Simulation summary

Crystal; Symmetry; Method; r²SCAN energy gap without spin-orbit interaction [eV]
C9H7BN10; P-1; r2SCAN meta-GGA; 2.74
Ga2PoS4; I4/m; r2SCAN meta-GGA; 2.01